- amorphous GeS2, reaction S-S + HBr → S-Br + H-S of one molecule with one S-S bond, at one 2.06 Å bond picked as typical, with the attacked S bonded to 2 S, and the leaving S to 1 S and 1 Ge at an angle of 96° to the bond, with the molecule beside it, before it reacts: r²SCAN+rVV10 (remark: a learned potential made the glass) distance between the attacked and leaving S atoms 2.07 Å, distance from the molecule-derived Br to the attacked S site 3.58 Å, distance d(Br–H) between the molecule's Br and the H being transferred 1.44 Å, interatomic distance between the departing S and the migrating H 2.53 Å
- zinc-blende Al0.67Sc0.33N co-doped with 2.08% Si on the cation sublattice and 2.08% C on the anion sublattice, stress-free, Al31Sc16SiCN47 SQS supercell, one configuration: HSE06 on r²SCAN+rVV10 geometries (remark: this method missed its lab check) theoretical band gap (counting any defect levels) 3.25 eV
- interstitial hydrogen in amorphous indium tin zinc oxide (In:Sn:Zn = 4:1:1), E_F at CBM, ½H2 as reference state, 150-atom structure no. 3: r²SCAN (remark: a learned potential made the glass; not checked against measurements; the trap may ionise in a larger cell; includes a lasting rearrangement of the glass) E_form at the most stable site (OH beside 2 trapped e⁻, q = -1) 0.63 eV
- Ti adatom on Si/Ti-terminated C54 TiSi2(100), ideal bulk-terminated cut, axes labelled a < b < c: PBEsol + transition-state theory with r²SCAN vibrations (remark: the same calculation in r2SCAN missed its lab check on pure metals' adatoms; a lower path may exist; may depend on the cell's size; may not be converged with the cell's size; uses lower magnetic states in which it wasn't relaxed; this ideal face wouldn't be stable in equilibrium; the path runs obliquely to this direction) log10 of the defect diffusion coefficient along [0-11] in cm²/s at 300 °C -17.9, log10 of the mass-transfer surface diffusivity δ_s·D_s in cm^3/s along [0-11] at 100 °C, stoichiometric composition -39.0, log10 of the mass-transfer surface diffusivity δ_s·D_s in cm^3/s along [0-11] at 300 °C, stoichiometric composition -28.8, log10 of the mass-transfer surface diffusivity δ_s·D_s in cm^3/s along [0-11] at 400 °C, stoichiometric composition -26.0
- (101) surface of α-cristobalite SiO2 with 4.9 Q³ silanols/nm², band of the O-H stretch of OH bonded to Si (one mode per cell) at the reacting site before the step Y-O-H* + HfCl4 → Y-O-HfCl3* + HCl (earlier: YCp3 binds at O-H and loses Cp as CpH, then H2O replaces the grafted group's Cp with OH, releasing CpH (twice)), 1.6 nm² surface cell: r²SCAN+rVV10 (remark: one OH had gained or lost an atom beforehand, which the equation doesn't show) d_avg of the bonds involved in the stretching mode 0.963 Å
- HfO2/SiO2 on strained Si0.75Ge0.25(001) with the in-plane lattice constant of Si, Si atom (bonded to 3 Si at 2.36 to 2.39 Å and 1 Ge at 2.48 Å; 3.7 Å from the defect's centre; 7.4 Å into the Si0.75Ge0.25 from the Si0.75Ge0.25/SiO2 interface at the channel's upper face) at a Si vacancy (charge -1; spin moment 1 μB; 7.3 Å into the Si0.75Ge0.25 from the Si0.75Ge0.25/SiO2 interface at the channel's upper face) in a stack: PBEsol ΔSCF on HSE06 geometries (remark: atoms' shifts narrowly missed their lab check; one small model of the interface; the alloy is an ordered stand-in; the frozen core made Si's shifts 12% too large in test molecules) ΔE_init(Si 2p) relative to the mean binding energy inside defect-free Si0.75Ge0.25 -0.25 eV, final-state contribution to the Si 2p binding-energy shift relative to the mean line inside defect-free Si0.75Ge0.25 -0.09 eV
- otherwise adsorbate-free Si(001)(2×1), band of the Si-Cl stretch of Cl bonded to Si (one mode per cell) at the reacting site before the step Cl* + H* → HCl(g) (at the two atoms of one dimer (Si-Cl and Si-H)), 2.4 nm² surface cell: PBEsol (remark: not checked against measurements; rough, from few k-points) sum of the two in-plane components of the infrared intensity per cell 57 km/mol
- Ge on Hf's site near the interface of monoclinic HfO2(001) on amorphous SiO2, 0.5 Å into monoclinic HfO2 from interface 2, site bonded to 7 O: TASK (remark: one site in one model; a metastable level in HSE06; includes a wider rearrangement of the stack; involves a charge at which the stack's own anions bond to each other; the same calculation in HSE06 missed its lab check) (+2/+1) charge transition level above the VBM of monoclinic HfO2 0.75 eV
- amorphous indium-zinc oxide (5:1 In:Zn), O atom (of a hydroxyl; neighbours Zn at 2.04 Å (which has 5 O), In at 2.23 Å (5 O), In at 2.36 Å (6 O); H at 0.992 Å; 0.99 Å from the defect) at interstitial H (charge +1; as a hydroxyl; nearest metals Zn at 2.4 Å, In at 2.6 Å, Zn at 2.7 Å, In at 2.7 Å and In at 2.8 Å), broadening of 1 eV, energy axis shifted so the ZnO peak matches experiment: r²SCAN with half a core hole (remark: not checked against measurements; a learned potential made the glass) X-ray absorption cross-section σ at O K-edge peak 1 of 2 1.36 Mb, oxygen K-edge photoabsorption cross section at peak 2 of 2 0.51 Mb
- substrate-free ZrO2 film with a thickness of 6 cation layers, cut parallel to the (111) plane of the polar Pca21 crystal, P ∥ c, 1 × (OH⁻ at +P, H⁺ at −P), 2 Al_Zr + 1 V_O per 46 Å² cell, dopants in the −P surface cation layer: r²SCAN+rVV10 (remark: not checked against measurements; includes a lasting rearrangement of the host; sensitive to the arrangement of H; the k-mesh can miss a band edge) IP of the P+ surface 6.53 eV, ionisation energy at the polarisation's negative face 6.98 eV, electron affinity of the positive polar surface 2.60 eV, P− surface electron affinity 3.06 eV, theoretical band gap (counting any surface states) 3.93 eV
- Aurivillius-phase Ta2Bi2SrO9 (Cmc21, No. 36), gallium-for-tantalum substitution (Ga_Ta): r²SCAN d_NN(Ga–O) at q = -2 1.93 Å, distance of the Ga atom from the lattice site, charge -2 0.03 Å
- interstitial oxygen in low-density amorphous InGaZnO4 (5.53 g/cm³), at a site where it rests at charge 0 as a peroxide ion, with O bonded to Zn at 1.89 Å, In at 2.10 Å, and O bonded to Ga at 1.88 Å, Zn at 2.13 Å, Fermi level at the conduction band minimum, against ½O2: HSE06 (remark: a learned potential made the glass; not checked against measurements, and a related check on crystals missed; one site in one model) energy of formation for charge state -2 -1.05 eV
- Pt(111) with a 0.25 ML chlorine adlayer: PBEsol (remark: the clean slab's structure differs between functionals; the added element's arrangement is assumed) WF 5.21 eV
- Rh(PF3)* → Rh* + PF3* on Rh(111) with 6.0 preadsorbed P atoms per nm², supercell area of 1.01 nm²: r²SCAN+rVV10//rev-vdW-DF2 (remark: the same calculation in rev-vdW-DF2 missed its lab check on clean surfaces' barriers; the barrier may be too high, as the path starts above the reactants' lowest state; the slab's lower magnetic state isn't used) activation energy (E_a) relative to the adsorbed reactant state 0.71 eV
- Sr-doped antipolar orthorhombic Pbca Hf0.5Zr0.5O2 with 3.12% Sr on the cation sites and 1.56% charge-compensating O vacancies on the O sites, in-plane cell vectors of the polar phase's (111) plane scaled by +3% biaxial strain, own orientation of lowest energy, one special quasi-random Zr16Hf15SrO63 cell: HSE06 on r²SCAN+rVV10 geometries (remark: not checked against measurements) relative energy with respect to the ferroelectric Pca2_1 film 4.1 meV per formula unit
- Al4Sb3As (P-43m), Fe on Al's site, an ordered alloy: r²SCAN+rVV10 with HSE06 band edges (remark: such peaks were too low in GaN; this method missed its lab check on levels) E_em (radiative h⁺ capture, initial charge -1) 0.76 eV
- anatase TiO2 (I41/amd, No. 141), cobalt-for-titanium substitution (Co_Ti), charge 0, spin 1/2, about C2v symmetry, nucleus: Ti with 6 O at 1.94 to 1.96 Å, 3.74 Å from the atom with the most spin, mean of 2 alike: HSE06 (remark: a lower, rearranged state exists) Voronoi spin population of the atom 0.004 electrons, s-projected spin magnetization within the atom's PAW sphere 0.001 electrons, local p-channel spin population (PAW-sphere projection) 0.001 electrons, N_d↑ − N_d↓ in the atom's PAW sphere 0.003 electrons
- the reaction CHC(C)O* → CCO* + CH* on Al/Ru-terminated RuAl(110): harmonic transition-state theory on RPBE//rev-vdW-DF2 lg(k_fwd/s⁻¹) at 200 °C 11.8, lg(k_fwd/s⁻¹) at 300 °C 12.0, lg(k_fwd/s⁻¹) at 400 °C 12.2, log₁₀(k_−1/s⁻¹), reverse step, per site with θ = 1 for each reacting adsorbate, T = 300 °C 3.1
- a-InGaZnO (In:Ga:Zn = 2:1:2), O atom (bonded to 1 In and 2 Zn; 2.82 Å from the defect) at an O vacancy with one H 2.3 Å away (charge -1; as H on metal; the missing O was bonded to 2 In and 1 Zn; the metals nearest to the vacant site are In at 1.6 Å, In at 1.8 Å, Zn at 2.3 Å, Zn at 2.8 Å and Zn at 3.3 Å): HSE06 on r²SCAN geometries (remark: such values missed their lab check; a learned potential made the glass; metals trap two of the electrons, and in HSE06 such forms are almost never as stable as charge +1) NQCC C_Q for ¹⁷O 6.03 MHz
- fluorinated monoclinic HfO2(001) with 7.6 × 10¹⁴ bridging F atoms/cm², O atom (bonded to H and C, and to Hf of the surface; donating an H bond to O) of intact adsorbed iPrOH, adsorption density 0.95 nm⁻²: HSE06 ΔSCF on r²SCAN+rVV10 geometries (remark: not checked against measurements; one of several forms of this termination; the surface is metastable, as it has a lower form) core-level O 1s binding-energy shift relative to O bonded to H and C in gaseous iPrOH 0.42 eV
- corundum-type Ga2O3, iron-for-gallium substitution (Fe_Ga), q = +2, S = 3/2, without phonon–carrier scattering, n_def = 1×10²⁰ cm⁻³: HSE06 (partly with r²SCAN force constants) + T-matrix and Boltzmann transport (remark: the same calculation in r2SCAN missed its lab check on dopants that give free carriers; the defect's scattering is probably a little low; leaves out scattering by the defect's spin or reorientation) 300 K lattice thermal conductivity k_⊥c 12.9 W m-1 K-1, lattice contribution to the thermal conductivity in the c direction at 300 K 14.2 W m-1 K-1
- the gas-phase protolysis SiH(CH3)3 + CH3C(O)OH → Si(CH3)3(OC(CH3)(O)) + H2: PW6B95-D3(BJ)//ωB97X-D3(BJ) ΔH_rxn at 298 K -95.8 kJ mol⁻¹
- splitting of surface-bound MoCl4 into surface-bound MoCl3 and one chlorine adatom on the molybdenum/silicon-terminated (110) face of tetragonal MoSi2: r²SCAN+rVV10//rev-vdW-DF2 (remark: this method puts whole depositions too far uphill) Δ_rE for separately adsorbed species 0.32 eV
- reaction Si2H6* → 2 SiH3* on Ru(10-15) precovered with 2.4 Me-amd per nm², 1.69 nm² cell, Me-amd: N,N'-dimethylacetamidinate: harmonic transition-state theory on r²SCAN+rVV10//rev-vdW-DF2 (remark: the same calculation in rev-vdW-DF2 missed its lab check on clean surfaces' barriers; the barrier may be far too high, as the path may not begin at the reactant's lowest pose; any barrier to entering the layer is left out; only an estimate, as no saddle converged) base-10 logarithm of the reaction probability per incident gas molecule at 300 °C, if not blocked by the layer 0.0
- a Si dangling bond (backed by two C and one N) with P in place of the Si near the interface of nitrided SiO2 on 4H-SiC(11-20), 0.7 Å into the 4H-SiC from interface 1: HSE06 (remark: one site in one model) integrated spin density in charge state 0 0.00 Bohr magnetons, shortest bond distance from the P atom, to a neighbouring N, charge state 0 1.769 Å, IAO atomic charge of P for the defect in charge state 0 0.69 e
- W (Im-3m, No. 229), ordered substitutional alloy with Zn occupying 1/16 of the W sites, W15Zn (Pm-3m), neutral cell: r²SCAN mean lattice parameter ⟨a⟩ (host-cell basis) 3.160 Å
- penetration of atomic fluorine into the silicon-terminated (110) surface of Mo3Si, weakest-bound F_ads of 7 per cell (10.3 atoms nm⁻²), starting in the first 2.15 Å below the surface and ending 2.15–4.3 Å below it, both at minimum-energy sites, coadsorbates staying on the surface: rev-vdW-DF2 + harmonic transition-state theory (remark: not checked against measurements) log₁₀(k/s⁻¹) at 200 °C 12.3, log₁₀(k/s⁻¹) at 300 °C 12.4, log₁₀(k/s⁻¹) at 400 °C 12.5
- O vacancy with added 2 H near the interface of SiO2 on relaxed Si0.25Ge0.75(001), within non-crystalline SiO2, 0.0 Å from interface no. 1: HSE06 (remark: one site in one model; the passivant doesn't stay bonded at the defect) integrated spin density in charge state +2 0.00 Bohr magnetons
- C (Fd-3m), Ge on C's site next to interstitial C, in its lowest form at each charge: r²SCAN relaxation volume of the defect with charge +1, electron chemical potential at the VBM 21.5 Å³, defect relaxation volume in charge state +1 at E_F = E_CBM 22.3 Å³, biaxial strain coefficient of the defect formation energy ((001) plane, tensile positive), lowest value over all orientations, charge state +1, Fermi energy at the valence-band edge -1245 meV/%, largest (most positive) strain derivative of the formation energy among defect orientations, (001) biaxial tension, charge state +1, Fermi level at the valence band maximum -754 meV/%, dE_f/dε for uniaxial stress ∥ [110] (ε > 0 in tension, q = +1, E_F = E_VBM, min. over orientations) -648 meV/%, maximum strain derivative of the defect formation energy over orientations, uniaxial tension along [110], charge state +1, Fermi level at the VBM -323 meV/%
- bare Ni(111), ordered monolayer of the phosphonic acid C12H11O3P (R-PO(OH)2 → RPO3H* + ½ H2, R = biphenyl-4-yl), 3.85 molecules per nm², 2 per cell: rev-vdW-DF2 (remark: not checked against measurements; uncertain by about 0.2 μB) m_spin(coated FM slab) − m_spin(uncoated FM slab) 0.2 μB per molecule
- cubic Dy2O3, interstitial gold atom (Au_i): G0W0@r²SCAN + r²SCAN relaxation energies (remark: a lower state may be missing; spin-orbit coupling matters here, and is left out; less sure for a partly filled d or f shell; the carriers may be the host's own; an unsure finite-size correction; a charge may not be stable; the host's gap may be too narrow; not converged with the cell's size; not checked against measurements) transition level (+4/+3) above E_v 0.07 eV
- free-standing h-BN monolayer with one N vacancy and one Cl atom on its surface, two-sided asymmetry of the relaxed defect, with one side defined as upper: HSE06-D3(BJ) on r²SCAN+rVV10 geometries (remark: barely checked against measurements) energy required to remove the atom from its most stable site to the free-atom state 4.70 eV, deepest-site energy with respect to half a Cl2 molecule -3.38 eV, relative stability vs an adatom on the pristine sheet at the deepest site (negative = more stable) -4.20 eV